Simulation summary

Cd2GeSiO6 (R3, rhombohedral) was studied in r²SCAN, where its electron effective mass equals 0.27 m₀.
Within GGA-PBE, NaLiB2O4 (I-4, tetragonal) is found to have an electron effective mass of 0.65 m₀.